Computed values

| Compound | Case | Functional | Remark | Result |
|---|---|---|---|---|
| Ru(acac)2(CO)2 adsorbed on Ru(0001) precovered with 7.5 O per nm² | 1.59 nm² cell, acac: acetylacetonate | r2SCAN+rVV10//rev-vdW-DF2 | the same calculation in rev-vdW-DF2 missed its lab check on clean surfaces | adsorption energy (negative if bound) -2.68 eV; change in adsorption energy from the clean surface (positive if weaker) 1.02 eV |
| RhF6 on Rh(111) with 15.9 preadsorbed Zn atoms per nm² | 1.01 nm² cell | RPBE//rev-vdW-DF2 | the same calculation in rev-vdW-DF2 missed its lab check on clean surfaces; it may split as it lands | adsorption energy (negative if bound) -3.88 eV |